DFT results

formula & space group & system & functional & remark & quadrupole coupling eQVzz/h of ⁹¹Zr [MHz] & net spin on the atom (in its Voronoi cell) [electrons] \\
\hline
baddeleyite (ZrO2) & - & carbon on the oxygen site, charge -1, spin 1/2, on the O site with 4 Zr at a mean 2.21 Å, about C1 symmetry, nucleus: Zr with 6 O at 2.05 to 2.31 Å and 1 C at 2.28 Å, 2.28 Å from the atom with the most spin & PBEsol on HSE06 geometries & this charge is never the stable one & -21.8 & 0.083 \\
monoclinic HfZrO4 & #7 & interstitial nitrogen, polar orthorhombic phase, Hf and Zr in alternate (001) planes, charge -2, spin 1/2, about C1 symmetry, nucleus: Zr with 1 N at 2.11 Å and 7 O at 2.14 to 2.61 Å, 2.11 Å from the atom with the most spin & PBEsol on HSE06 geometries & this charge is never the stable one & 40.0 & -0.001 \\